OH-terminated amorphous HfO<sub>2</sub> (6.7 OH nm⁻²), reaction O-[C4H12NSi]* + HfCpCl3 → O-Hf(C5H5)Cl2* + [C4H12NSi]Cl (HfCpCl3 = trichloro(cyclopentadienyl)hafnium) at a full inhibitor layer of bis(dimethylamino)dimethylsilane (bound by SiMe2(NMe2)2 + H* → SiC4H12N* + C2H7N; 1.7 per nm²), less one molecule per cell,, 1.19 nm² cell, gas at 10 Pa | transition-state theory on optB88-vdW//r²SCAN+rVV10 (remark: not checked against measurements; one patch of a glass that a learned potential made; with estimated vibrations) | log10 of the rate constant of the reaction from the adsorbed state in s⁻¹ (250 °C): -8.9